With B2GP-PLYP-D3(BJ)//ωB97X-D3(BJ), we obtain for gaseous Mo(EtCp)(CO)2 (name: dicarbonyl(ethylcyclopentadienyl)molybdenum) an electronic energy difference E(quartet) − E(doublet) of 0.37 eV.
Calculations on gaseous WF4⁻ (doublet, anion of: tungsten tetrafluoride) with B2GP-PLYP-D3(BJ)//ωB97X-D3(BJ) yield an electronic energy difference E(quartet) − E(doublet) of 0.19 eV.
Calculations on gaseous Ni(NMe2)2⁺ (doublet, cation of: bis(dimethylamido)nickel) with ωB97M-V//ωB97X-D3(BJ) (remark: a ground state's spin is unsure; spin-contaminated) yield an electronic energy difference E(quartet) − E(doublet) of 0.06 eV.
Calculations on gaseous Rh(OAc)⁺ (doublet, cation of: (acetato)rhodium) with r2SCAN-D4//ωB97X-D3(BJ) yield an electronic energy difference E(quartet) − E(doublet) of 0.31 eV.
With r2SCAN-D4//ωB97X-D3(BJ), we obtain for gaseous Re(OH)4 (name: tetrahydroxorhenium) an electronic energy difference E(quartet) − E(doublet) of 0.24 eV.
With r2SCAN-D4//ωB97X-D3(BJ), we obtain for gaseous Ru(CO)(PH3)⁺ (doublet, cation of: carbonyl(phosphine)ruthenium) an electronic energy difference E(quartet) − E(doublet) of 0.48 eV.
Calculations on gaseous Co(EtCp)2 (name: bis(ethylcyclopentadienyl)cobalt) with PBE0-D3(BJ)//ωB97X-D3(BJ) yield an electronic energy difference E(quartet) − E(doublet) of 0.22 eV.
With r2SCAN-D4//ωB97X-D3(BJ), we obtain for gaseous HfCpBr⁻ (doublet, anion of: bromo(cyclopentadienyl)hafnium) an electronic energy difference E(quartet) − E(doublet) of 0.07 eV.
With B2GP-PLYP-D3(BJ)//ωB97X-D3(BJ), we obtain for gaseous Co(allyl)⁺ (doublet, cation of: (allyl)cobalt) an electronic energy difference E(quartet) − E(doublet) of 0.30 eV.
Calculations on gaseous ReO(NH2)⁻ (doublet, anion of: amidooxorhenium) with r2SCAN-D4//ωB97X-D3(BJ) (remark: a ground state's spin is unsure) yield an electronic energy difference E(quartet) − E(doublet) of 0.27 eV.
Calculations on gaseous MoOCl2⁻ (doublet, anion of: dichlorooxomolybdenum) with B2GP-PLYP-D3(BJ)//ωB97X-D3(BJ) yield an electronic energy difference E(quartet) − E(doublet) of 0.33 eV.
Calculations on gaseous Rh(O2CH)⁺ (doublet, cation of: (formato)rhodium) with PBE0-D3(BJ)//ωB97X-D3(BJ) yield an electronic energy difference E(quartet) − E(doublet) of 0.21 eV.